Computed values

At the r2SCAN level, GaN with an a-Ti$_{0.7}$Nb$_{0.3}$O$_{2.15}$ overlayer (remark: a learned potential made the glass) shows an insulator density of 3.270 g/cm³ and an insulator's optical permittivity of 4.097.
According to r2SCAN, amorphous Hf0.6Al0.4O1.8 on monolayer MoTe2 (remark: a learned potential made the glass; this method failed its lab check) has an insulator density of 6.799 g/cm³ and an insulator's optical permittivity of 3.499.
According to r2SCAN, amorphous Ga0.8Nb0.2O1.7 on 4H-SiC (remark: a learned potential made the glass) has an insulator density of 4.458 g/cm³ and an insulator's optical permittivity of 3.368.
At the r2SCAN level, amorphous Zn0.9Zr0.1O1.1 on 4H-SiC (remark: a learned potential made the glass) shows an insulator density of 5.505 g/cm³ and an insulator's optical permittivity of 4.251.
At the r2SCAN level, 4H-SiC with an a-Mg$_{0.6}$Si$_{0.4}$O$_{1.02}$N$_{0.25}$ overlayer (remark: a learned potential made the glass) shows an insulator density of 2.769 g/cm³ and an insulator's optical permittivity of 2.806.
According to r2SCAN, 4H-SiC with an a-TaO$_{1.52}$N$_{0.65}$ overlayer (remark: a learned potential made the glass) has an insulator density of 7.720 g/cm³ and an insulator's optical permittivity of 5.346.
According to r2SCAN, GaN with an a-Si$_{0.6}$Hf$_{0.4}$O$_{1.45}$N$_{0.36}$ overlayer (remark: a learned potential made the glass) has an insulator density of 4.781 g/cm³ and an insulator's optical permittivity of 3.080.
At the r2SCAN level, GaN with an a-Zr$_{0.9}$Ti$_{0.1}$O$_{1.22}$N$_{0.52}$ overlayer (remark: a learned potential made the glass) shows an insulator density of 5.295 g/cm³ and an insulator's optical permittivity of 5.739.
At the r2SCAN level, amorphous Ti0.6Zn0.4O1.6 on GaN (remark: a learned potential made the glass) shows an insulator density of 4.059 g/cm³ and an insulator's optical permittivity of 4.436.
According to r2SCAN, GaN with an a-Ti$_{2}$Y$_{2}$O$_{7}$ overlayer (remark: a learned potential made the glass) has an insulator density of 4.333 g/cm³ and an insulator's optical permittivity of 4.188.
At the r2SCAN level, GaN with an a-Sc$_{0.5}$Si$_{0.5}$O$_{1.5}$N$_{0.17}$ overlayer (remark: a learned potential made the glass) shows an insulator density of 2.927 g/cm³ and an insulator's optical permittivity of 3.142.
At the r2SCAN level, SiGe with an a-Zr$_{0.9}$Hf$_{0.1}$O$_{2}$ overlayer (remark: a learned potential made the glass; this method failed its lab check) shows an insulator density of 5.627 g/cm³ and an insulator's optical permittivity of 4.476.
At the r2SCAN level, amorphous Ga0.6Al0.4O1.5 on monolayer MoS2 (remark: a learned potential made the glass; this method failed its lab check) shows an insulator density of 4.226 g/cm³ and an insulator's optical permittivity of 3.096.
According to r2SCAN, InGaAs$_{2}$ with an a-Ta$_{0.6}$Al$_{0.4}$O$_{2.1}$ overlayer (remark: a learned potential made the glass; this method failed its lab check) has an insulator density of 5.587 g/cm³ and an insulator's optical permittivity of 3.299.
According to r2SCAN, GaN with an a-Y$_{0.6}$Al$_{0.4}$O$_{1.5}$ overlayer (remark: a learned potential made the glass) has an insulator density of 4.285 g/cm³ and an insulator's optical permittivity of 3.353.
At the r2SCAN level, monolayer WSe$_{2}$ with an a-Tb$_{2}$O$_{3}$ overlayer (remark: a learned potential made the glass; this method failed its lab check) shows an insulator density of 7.695 g/cm³ and an insulator's optical permittivity of 3.812.
According to r2SCAN, Si with an a-Y$_{0.9}$Al$_{0.1}$O$_{1.5}$ overlayer (remark: a learned potential made the glass; this method failed its lab check) has an insulator density of 4.790 g/cm³ and an insulator's optical permittivity of 3.676.
According to r2SCAN, GaN with an a-Nd$_{0.7}$Al$_{0.3}$O$_{1.5}$ overlayer (remark: a learned potential made the glass) has an insulator density of 5.798 g/cm³ and an insulator's optical permittivity of 3.732.
At the r2SCAN level, Ge$_{7}$Sn with an a-P$_{2}$Si$_{2}$O$_{9}$ overlayer (remark: a learned potential made the glass; this method failed its lab check) shows an insulator density of 2.057 g/cm³ and an insulator's optical permittivity of 2.039.
According to r2SCAN, amorphous Sn0.8Si0.2O2 on GaN (remark: a learned potential made the glass) has an insulator density of 5.012 g/cm³ and an insulator's optical permittivity of 3.361.
According to r2SCAN, GaN with an a-Ta$_{0.7}$Si$_{0.3}$O$_{2.35}$ overlayer (remark: a learned potential made the glass) has an insulator density of 5.440 g/cm³ and an insulator's optical permittivity of 3.288.
According to r2SCAN, Si with an a-Ga$_{0.9}$Ge$_{0.1}$O$_{1.55}$ overlayer (remark: a learned potential made the glass; this method failed its lab check) has an insulator density of 4.812 g/cm³ and an insulator's optical permittivity of 3.270.
At the r2SCAN level, GaN with an a-Ga$_{0.9}$Y$_{0.1}$O$_{1.29}$N$_{0.14}$ overlayer (remark: a learned potential made the glass) shows an insulator density of 5.117 g/cm³ and an insulator's optical permittivity of 3.684.
At the r2SCAN level, monolayer WSe$_{2}$ with an a-MgO overlayer (remark: a learned potential made the glass; this method failed its lab check) shows an insulator density of 2.906 g/cm³ and an insulator's optical permittivity of 2.899.